Simulation summary

crystal  system  functional  remark  length of the shortest oxygen–indium bond [Å]  maximum O–In bond length [Å]  bond length between surface O and adsorbate Hf [Å]
clean bixbyite In$_{2}$O$_{3}$(111) surface  surface O atom (bonded to 3 In, and to Hf of the adsorbate; 0.1 Å above the adsorbate-free surface's top heavy atom) beside the adsorbed product of the step HfCl4 → HfCl3* + Cl*, coverage 0.56 per nm²  r2SCAN+rVV10  the product may have lower forms  2.19  2.39  2.11